{"compound": "SnGe4Se2Te3", "space_group": "Cm", "method": "DFT (PBEsol)", "a-axis length [Å]": 7.317, "b-axis lattice constant [Å]": 4.123, "lattice constant c [Å]": 16.98, "density [g cm⁻³]": 6.212, "avg. NN distance rNN [Å]": 2.753, "β angle of the conventional unit cell [degrees]": 97.49}
{"compound": "TiCu₂Si", "space_group": "F4̄3m", "method": "hybrid DFT (HSE06)", "ΔEf [eV per atom]": -0.18}